Calculated properties

formula  case  functional  remark  result
aqueous oxidation of a corner SiH-Si linkage in an H-terminated 10-atom Si cluster that represents the (111) surface, by H2O2 in the presence of NH3  stepwise oxidation by 1 molar preassociated etchant with 3 added explicit waters  ωB97M-V/SMD//B3LYP-D4  this method missed its lab check  Gibbs energy barrier at 25 °C (largest rise from the reactants or any minimum reached first) 74.8 kJ/mol; log10 of the Eyring rate per bond in s⁻¹ (25 °C, 1 mol/L of preassociated etchant) -0.3
Si–N bond cleavage in Si(CH3)2(NH2)-NHSiH3 (SiCN cluster model) by HF with H3PO4 in aqueous solution  explicit solvation by 3 extra waters, 1 molar etchant in preassociated form, associative channel  ωB97M-V/SMD//B3LYP-D4  this method missed its lab check; ωB97M-V's Si-N barriers are far below those from measured etch rates  Gibbs energy barrier at 25 °C (largest rise from the reactants or any minimum reached first) 29.2 kJ/mol; log10 of the Eyring rate per bond in s⁻¹ (25 °C, 1 mol/L of preassociated etchant) 7.7
HF-induced Ge–F bond rupture in Ge(OH)3-F in aqueous media  3 additional explicit water molecules, 1 M etchant, associative mechanism  LC-ωPBE-D3(BJ)/SMD//B3LYP-D4  this method missed its lab check  Gibbs energy barrier at 25 °C (largest rise from the reactants or any minimum reached first) 29.5 kJ/mol; log10 of the Eyring rate per bond in s⁻¹ (25 °C, 1 mol/L of etchant) 7.6
aqueous AlCl2(H2O)-SbH2 + HCl reaction (Al–Sb cleavage, AlSb cluster model)  direct reaction with 1 M pre-associated etchant without forming an adduct, 3 extra explicit solvent waters  LC-ωPBE-D3(BJ)/SMD//B3LYP-D4  this method missed its lab check; the metal has fewer neighbors than in many solids, so may react far more easily than its film; the metal may hold too few waters; ωB97M-V's barriers on metals are below measured ones  Gibbs energy barrier at 25 °C (largest rise from the reactants or any minimum reached first) 56.7 kJ/mol; log10 of the Eyring rate per bond in s⁻¹ (25 °C, 1 mol/L of preassociated etchant) 2.9